Computed values

CsLaAl$_{2}$As$_{2}$ (space group Pm, No. 6) / MS2 (remark: doubtful: it includes the strain energy of another functional's geometry) / formation energy from the elements -0.52 eV per atom